First-principles data

1. gas-phase protolysis MgCp2 + CH3OH → Mg(CH3O)Cp + CpH: ωB97X-D3(BJ) Mg–C interatomic distance for the bond that reacts in the first reactant 2.32 Å, MBO of the reacting Mg–C bond in reactant 1 1.33, Hirshfeld partial charge on the Mg atom of the first reactant 0.49 e, second reactant's reacting H–O bond length 0.96 Å, Mayer bond order of the reacting H-O bond in the second reactant 0.98